Computed values

crystal; symmetry; functional; bulk modulus [GPa]
BiSbSTe2; R3m; DFT-LDA; 48
ZrTi₃Pd₄Sn₄; P4̄3m, no. 215; MACE-MPA-0 (machine-learned potential); 108
Ge2CO2; I-4m2; PBE+D3; 60
PbZnTe₂; P6₃mc, no. 186; DFT-LDA; 27